First-principles data

compound, symmetry, case, theory, remark, result
tetragonal CaAuBi2, P4/nmm, -, r2SCAN meta-GGA, -, electronic density of states near the Fermi level (within about 0.2 eV) 0.492 states/eV per atom
orthorhombic Fe5Ga3, Cmmm, "Ru_Fe (site 1 of 3), doped with 20% ruthenium", DFT (PBEsol), -, electronic density of states near the Fermi level (within about 0.4 eV) 0.826 states/eV per atom; electron spin polarization in an energy window around EF -54.68 %; total magnetization of the cell 9.2 μ_B; largest on-site spin moment 2.290 μ_B
Mg4In3Ga2, C2/m, "(100) surface, 9.2 Å film", MS-B86bl, doubtful: it includes the strain energy of another functional's geometry, surface energy 0.61 J/m2
MgMnCu2S4, I-42m, "(100) surface, 10.6 Å film", HSE06 hybrid DFT, -, largest on-site spin moment 4.270 μ_B